Simulation summary

GGA-PBEsol gives MgBiO3 (R-3) (-1% biaxial strain in the (10-10) plane) a frequency of the lowest Γ-point optical mode (negative values denote imaginary frequencies) of 97.10 1/cm. HSE predicts that CuGa3Sb2Se2 (#115) has a frequency of the lowest Γ-point optical mode (negative values denote imaginary frequencies) of 50.66 1/cm. GGA-PBEsol gives Ga4PAsSb2 (#25) a frequency of the lowest Γ-point optical mode (negative values denote imaginary frequencies) of 53.48 1/cm. r²SCAN predicts that Hf2ScN (#194) (+1.2% uniaxial strain along [11-20]) has a frequency of the lowest Γ-point optical mode (negative values denote imaginary frequencies) of 40.10 1/cm. r²SCAN predicts that W5Pb (#65) has a frequency of the lowest Γ-point optical mode (negative values denote imaginary frequencies) of 27.10 1/cm. r²SCAN gives Mg2AgZn3 (#166) a frequency of the lowest Γ-point optical mode (negative values denote imaginary frequencies) of 66.42 1/cm. r²SCAN gives K2CaHfS4 (P2/m) a frequency of the lowest Γ-point optical mode (negative values denote imaginary frequencies) of 64.20 1/cm. HSE gives RhNi3Zn4 (#123) a frequency of the lowest Γ-point optical mode (negative values denote imaginary frequencies) of 85.05 1/cm.